1. R$\bar{3}$c Al$_{2}$O$_{3}$ (0001) covered by Pnnm FeSe$_{2}$ (001), lattice match 2: r2SCAN+rVV10 work of separation 0.606 J/m2, smallest cross-interface atomic separation 2.49 Å, interfacial dipole energy 0.339 eV
2. I4/mcm Fe2B(101) on Fm-3m Fe3Al(100): r2SCAN+rVV10 work of separation 4.54 J/m2, smallest cross-interface atomic separation 2.03 Å, work function of Fe$_{2}$B minus that of Fe$_{3}$Al 0.181 eV